Within LDA, orthorhombic CoNi3Al4 in Pmmm (ε_biax = +2% in the (100) plane) is found to have a density of electronic states g(E) within roughly 0.2 eV on either side of the Fermi level of 0.468 states/eV per atom.
Within r2SCAN, monoclinic Sr3RuO6 in C2/m is found to have a density of electronic states g(E) within roughly 0.2 eV on either side of the Fermi level of 0.441 states/eV per atom, a spin polarization near the Fermi level of 100 % and a largest single-site spin moment (m_max) of 1.443 Bohr magnetons.
Within LDA, Sn3GePb10 in R3m is found to have a ΔE_f of 0.3 eV atom⁻¹.
orthorhombic Fe3C2 in Cmcm was studied in r2SCAN (remark: doubtful), where its volume equals 9 A^3/atom.
Within B1WC, K2NaSbO4 in I-4 is found to have a theoretical band gap of 4.3 eV.
Within PBEsol+SOC, rhombohedral Na3ScCl6 in R3 (with the lattice vectors of Na3LuCl6) (remark: doubtful) is found to have a hole effective mass (harmonic mean over directions) of 5.288 mₑ.
Within HSE06, Lu3Sc3Al2N in Fmm2 is found to have a ΔE_f of -0.7 eV atom⁻¹.
orthorhombic ZrNbTi2Si4 in Pmmm was studied in r2SCAN, where its density of electronic states g(E) within roughly 0.2 eV on either side of the Fermi level equals 0.522 states/eV per atom.
Within evGW0@r²SCAN, cubic SrCl2 is found to have a theoretical band gap of 8.2 eV. Measurements on it find a band gap of 7.5 eV.
Within HSE06, monoclinic Fe2Pt3Ni7 in C2/m is found to have a density of electronic states g(E) within roughly 0.4 eV on either side of the Fermi level of 0.215 states/eV per atom, a spin polarization near the Fermi level of -22.02 % and a largest single-site spin moment (m_max) of 3.602 Bohr magnetons.
tetragonal ScMnPb in P4/nmm was studied in LDA, where its theoretical band gap equals 0.0 eV.
Within PBEsol, Mg2Hg2S3Te in Pmmm is found to have a density of electronic states g(E) within roughly 0.2 eV on either side of the Fermi level of 0.185 states/eV per atom.
trigonal Nb3CrC2N2 in P3m1 (with the lattice vectors of Nb3MoC2N2) was studied in MS-B86bl, where its density of electronic states g(E) within roughly 0.2 eV on either side of the Fermi level equals 0.588 states/eV per atom.
hexagonal Y3PdNiCuIn3 in P-6 was studied in PBEsol, where its density of electronic states g(E) within roughly 0.2 eV on either side of the Fermi level equals 0.729 states/eV per atom.
rhombohedral Y5Ti3N8 in R-3m was studied in N12, where its density of electronic states g(E) within roughly 0.4 eV on either side of the Fermi level equals 0.281 states/eV per atom.
orthorhombic ZrNbFe2P2 in Pmn21 ([001], [010] shear strain component = +1.5%) was studied in MACE-MPA-0 (machine-learned potential), where its ΔE vs. the undeformed cell equals 1.221 meV per atom and its shear stress τ equals 1.947 GPa.
Within PBEsol, NdMg2La in Fm-3m (remark: not the ground state) is found to have a volume of 29 A^3/atom.
Within MACE-MPA-0 (machine-learned potential), tetragonal Ba2CuO2ClBr in I4mm is found to have a ΔE_f of -2.1 eV atom⁻¹.
Ba2Mg2Sb3 in C2/m was studied in PBEsol, where its ΔE_f equals -0.8 eV atom⁻¹.
trigonal Li2Ta2SeS3 in P3m1 was studied in HSE06, where its volume equals 16 A^3/atom.
tetragonal PuNTe in P4/nmm was studied in HSEsol, where its theoretical band gap equals 0.0 eV.
Within PBEsol, tetragonal NaMnAsO4 in I-4 (spin spiral, turn angle 120°) is found to have a total magnetic moment per atom of 0.0 μ_B/atom.
Within MACE-MPA-0 (machine-learned potential), FeIr2Al4 in I4/mmm is found to have a bulk elastic modulus of 177 GPa.
Within LDA, C4H5ClN2O4 in P21/c (at 6 GPa) is found to have a theoretical band gap of 3.0 eV.